First-principles data

## tetragonal LaNiBN (P4/nmm, tetragonal)
AM05 results
electronic DOS in a window of about ±0.4 eV centered on the Fermi energy: 0.426 states/eV per atom